Computed values

Within r2SCAN, Ta$_4$NbRh (Cmmm) is found to have a ρ (I ∥ a) at room temperature of 10 μΩ·cm, a resistivity ρ$_b$ at room temperature of 21 μΩ·cm and a resistivity ρ$_c$ at room temperature of 11 μΩ·cm.
Within r2SCAN, wurtzite BeO (P6$_3$mc) (remark: signs depend on the cell's orientation) is found to have an ionic Pockels tensor component r$_{33}$^ion of 1.24 pm/V, an ionic Pockels tensor component r$_{13}$^ion of -0.62 pm/V and an ionic Pockels tensor component r$_{51}$^ion of -0.43 pm/V.
Within r2SCAN, Co$_2$FeAl (P4/mmm) is found to have a vibrational free energy at 50 K of 47 meV/atom, a vibrational free energy at 100 K of 46 meV/atom, a vibrational free energy at 200 K of 36 meV/atom, a vibrational free energy at 298 K of 17 meV/atom, a vibrational free energy at 600 K of -81 meV/atom and a vibrational free energy at 1000 K of -270 meV/atom.
Hole transport in Ba$_3$SeS$_2$ (P-3m1) was studied in HSE06+SOC, where its maximum power factor divided by relaxation time at room temperature with a Seebeck coefficient magnitude of at least 100 μV/K equals 11 ×10¹⁰ W/(m K² s).